Computed values

Task: estimate the ωB97M-V//ωB97X-D3(BJ) result for loss of F⁻ from gaseous YF2⁻ to give YF (remark: not checked against measurements).
Answer: dissociation energy at 0 K 4.06 eV

Task: estimate the PBE0-D3(BJ)/SMD//B3LYP-D4 with no outer waters result for the solution-phase equilibrium C2H4NO2⁻ + [Mn(H2O)6]²⁺ ⇌ [Mn(C2H4NO2)(H2O)4]⁺ + 2 H2O (solvent: water) (ligand, in any protonation state: glycinate) (remark: the same calculation in ωB97M-V/SMD missed its lab check; the method's mean absolute error on like measurements is 8.8 log units).
Answer: common logarithm of the equilibrium binding constant at 25 °C 11.2

Q: What does HSE06 on r²SCAN geometries give for a Zn atom (bonded to 4 O; 3.26 Å from the defect) at an O vacancy holding two H (charge 0; as two H on metals; the missing O was bonded to 2 In and 1 Ga; nearest metals In at 1.8 Å, Ga at 1.8 Å, In at 2.3 Å, Ga at 3.1 Å and Ga at 3.2 Å) in amorphous In-Ga-Zn-O (In:Ga:Zn = 1:3:2) (remark: such values missed their lab check; a learned potential made the glass)?
A: The C_Q(⁶⁷Zn) is 24.1 MHz.

Task: estimate the r²SCAN+rVV10 result for Mg-substituted rutile TiO2 (8-f.u. supercell, 2 Mg_Ti, 2 oxygen vacancies) (most stable arrangement identified, P1 cell fully relaxed at 0 GPa) (remark: not checked against measurements; the rutile cell is probably only metastable).
Answer: avg. bond distance for Ti 1.893 Å, shortest nearest-neighbour bond length at Ti sites 1.724 Å, CN_eff(Ti) 4.8, greatest distance of any Ti atom from its ideal site 0.63 Å, avg. bond distance for Mg 2.032 Å and shortest nearest-neighbour bond length at Mg sites 1.971 Å

Task: estimate the optB88-vdW//r²SCAN+rVV10 result for the reaction SiH3Me → SiCH5* + H* (SiH3Me = methylsilane) on dried a-SiO2 with strained, exposed Si sites and 1.4 free OH/nm² (1.45 nm² supercell) (remark: r2SCAN+rVV10 missed its lab check on barriers; one patch of a glass that a learned potential made; the slab has a lower form).
Answer: surface reaction barrier starting from the adsorbed state 0.46 eV and transition-state energy relative to the separated reactants -0.09 eV

Q: What does r2SCAN give for an In atom (neighbours O at 2.01, 2.06, 2.13 and 2.13 Å; nearest metal In at 3.17 Å; 2.3 Å from the defect) at an O vacancy (charge +1; the missing O was bonded to 2 In and 1 Zn; nearest metals Zn at 1.9 Å, In at 2.3 Å, In at 2.5 Å, Ga at 3.1 Å and Ga at 3.8 Å) in low-density non-crystalline InGaZnO4 (mass density 5.24 g/cm³) (remark: not checked against measurements; a learned potential made the glass; this method's Ga and In couplings were 30 to 70% too small in two measured radicals; the isotropic part lacks core polarization; this form is never the stable one in HSE06)?
A: The isotropic hyperfine interaction with the indium-115 nucleus is 367 MHz, the ¹¹⁵In A-tensor principal value (smallest by absolute value) is 357 MHz, the ¹¹⁵In HFCC (intermediate-magnitude principal component) is 359 MHz and the ¹¹⁵In A-tensor principal value (largest by absolute value) is 385 MHz.

Task: estimate the HSE06 on r²SCAN+rVV10 geometries result for Be-doped rocksalt AlN with 12.5% cation substitution and charge-compensating vacancies on 4.17% of the nitrogen sites (zero stress, one Al42Be6N46 special quasirandom structure (SQS)) (remark: the same calculation in r2SCAN+rVV10 missed its lab check).
Answer: total energy difference with respect to the wurtzite phase 320.7 meV per formula unit

Task: estimate the rev-vdW-DF2 result for the band of the bend of OH bonded to two Al (the lower in wavenumber of 2 such; 2 modes per cell) at the reacting site before the step O-H* + SiH2Cl2 → O-SiH2Cl* + HCl on hydroxylated α-Al2O3(0001) slab bearing 15.3 bridging OH per square nanometer of surface (cell area 1.4 nm²) (remark: not checked against measurements; less sure, as it couples to atoms that were held).
Answer: IR intensity per cell with the field normal to the surface 8.2 km/mol